| formula | case | functional | remark | lower estimate of log10 of the relative uptake rate, W(110) vs. SiO2, at T = 250 °C | lower estimate of log10 of the relative uptake rate, W(110) vs. SiO2, at T = 350 °C | upper bound on log10 of the uptake-rate ratio, W(110) to SiO2, at 250 °C | upper bound on log10 of the uptake-rate ratio, W(110) to SiO2, at 350 °C |
|---|---|---|---|---|---|---|---|
| bare W(110) versus amorphous SiO2 with 4.1 OH per nm² | initial uptake of tricarbonyl(trimethylenemethane)ruthenium after the inhibitor acetylacetone (enol) (100 Pa; a layer with a one-molecule gap in each cell wherever it stays), precursor at 10 Pa | transition-state theory on r2SCAN+rVV10 (no better than guessing on published processes) | this method missed its lab check on sticking probabilities; first steps on ideal surfaces, not a film's selectivity; one patch of a glass that a learned potential made; the limits are for a further step that takes 1 s or no time; the reference surface relaxed to a lower form; the slab has a lower form; this approach missed its lab check on selectivity; uptake on W(110) may be too high | 7.3 | 7.0 | 8.8 | 10.3 |